First-principles data

DFT-r2SCAN gives cubic TiCaF6 (space group Fm-3m, No. 225) ((001)-plane biaxial strain: -1%) a ΔE vs. the undeformed cell of 2.739 meV atom⁻¹ and an average in-plane normal stress (+ tensile, − compressive) of -1.968 GPa.